With hybrid DFT (HSE06), we obtain for CuAl6Si2 (P-62m, no. 189) a density of states within about 0.2 eV of the Fermi energy of 0.319 states/eV per atom.